formula, system, functional, remark, "minimum segregation energy over all sites, relative to a substitutional site in bulk IrAl (negative if bound) [eV]"
copper atom replacing iridium at the Σ3 [1-10](112) symmetric tilt grain boundary in IrAl of CsCl type, one solute atom per 0.88 nm², GGA-PBEsol, not checked against measurements, -0.48